Within r2SCAN, ordered In0.5Al0.5Se (I4/mcm, tetragonal) is found to have a K0 of 34 GPa.
CaTi(SO4)3 (R3c, rhombohedral) was studied in r2SCAN, where its K0 equals 63 GPa.
Within r2SCAN, WBe12 (I4/mmm, tetragonal) is found to have a K0 of 149 GPa.
Within r2SCAN, Li2AgIn (F-43m, cubic) is found to have a K0 of 49 GPa.
Within r2SCAN, ZrMoSi (Pnma, orthorhombic) is found to have a K0 of 187 GPa.
V4P3 (Cmcm, orthorhombic) was studied in r2SCAN, where its K0 equals 163 GPa.
Within r2SCAN, Sc6SbSe5 (C2/m) is found to have a K0 of 83 GPa.
Within r2SCAN, ScAlF6 (Fm-3m, cubic) is found to have a K0 of 115 GPa.